{"formula": "Si", "case": "zinc–silicon complex (Zn_Si–Siᵢ), net spin 1 μB at charge +1 and 0 μB at charge 0", "xc": "DD-r2SCAN", "remark": "it has rearranged away from the named sites; such values missed their lab check", "emission width at 0 K (electron capture at charge +1) [eV]": 0.04, "emission width at 0 K (hole capture at charge 0) [eV]": 0.05}
{"formula": "amorphous oxide of In and Zn in the atomic ratio 1:5", "case": "Zn atom (bonded to 4 O; 3.55 Å from the defect) at an O vacancy holding two H (charge +2; as one H on metal and a hydroxyl; the missing O was bonded to 4 Zn; nearest metals Zn at 1.7 Å, Zn at 2.0 Å, Zn at 2.2 Å, Zn at 2.6 Å and In at 3.1 Å)", "xc": "r²SCAN", "remark": "not checked against measurements; a learned potential made the glass; includes a lasting rearrangement of the glass; without the cell's charged background, about 0.2 eV higher per unit of positive charge; with the core hole its sign may differ", "initial-state Zn 1s binding-energy shift (relative to its element's mean in the defect-free film) [eV]": 0.72, "initial-state Zn 1s binding-energy shift (relative to the same atom without the defect) [eV]": 0.51}